Computed values

r²SCAN run on Lu4SnGe3O14 [R-3m] finished: formation energy per atom = -2.9 eV per atom
vdW-DF-C09 run on Te2Se [R3m] finished: formation energy per atom = 0.0 eV per atom
SCAN run on VAlO4 [Fd-3m] (remark: doubtful: it includes the strain energy of another functional's geometry) finished: formation energy per atom = -2.8 eV per atom
LAK run on BiCaO2Cl [P21/m] (remark: doubtful: it includes the strain energy of another functional's geometry) finished: formation energy per atom = -2.3 eV per atom